crystal; symmetry; system; functional; result
tetragonal Ba2MgMoO6; P4/mmm, tetragonal; P4/mmm order with 33% unlike pairs; r2SCAN; volume 13.5 Å³ per atom
Ir2Ni2Ge3Si; Pm; +3% biaxial strain in the (010) plane, other dimensions held; r2SCAN; "DOS within ~0.2 eV of EF 0.290 states/eV per atom; E_strain 29.75 meV/atom; average in-plane normal stress (+ tensile, − compressive) 10.44 GPa"
monoclinic gallium arsenate; P2_1/c, monoclinic; -; r2SCAN; bulk modulus B 224 GPa
BePb4S5; R-3m; -; r2SCAN; volume 23.6 Å³ per atom
MgHg5SeTe5; P3m1; -; r2SCAN; volume 34.0 Å³ per atom
SrB2PtO6; R-3; -1.2% biaxial strain in the (0001) plane; PBEsol; volume 11.4 Å³ per atom
monoclinic C2H4Sb4; P2_1/c, monoclinic; -; optB88-vdW; DOS within ~0.4 eV of EF 0.149 states/eV per atom
YGa3B4O12; R32; at 16 GPa; G0W0+BSE; "binding energy of the first direct exciton 0.984 eV; BSE refractive index at 589 nm 1.829"